Simulation summary

compound, space group, case, functional, remark, hole effective mass (harmonic mean over directions) [m_e]
Na2CoSnO4, C2/m, "+2% biaxial strain in the (001) plane, other dimensions held", PBE, doubtful: the gap is so narrow that the bands may be inverted, 6.219